| compound | case | method | remark | mean energy of the third-lowest minority-spin Mn d level in the conduction band (above the valence band edge) [eV] | bottom of the third-lowest minority-spin Mn d level in the conduction band (above the valence band edge) [eV] | top of the third-lowest minority-spin Mn d level in the conduction band (above the valence band edge) [eV] | filling of the third-lowest minority-spin Mn d level in the conduction band [%] | share on Mn of the third-lowest minority-spin Mn d level in the conduction band [%] |
|---|---|---|---|---|---|---|---|---|
| β-Ga2O3:Mn (C2/m) with [Mn] = 1.6×10²¹ cm⁻³ (4.17% of the Ga sites) | neutral dopant in a periodic supercell, site coordinated by 6 O, undoped r2SCAN lattice parameters, Cs site symmetry, without SOC | LAK on r²SCAN geometries | not checked against measurements; another form is close in energy, and other methods may prefer it | 6.01 | 5.68 | 6.35 | 0.0 | 59 |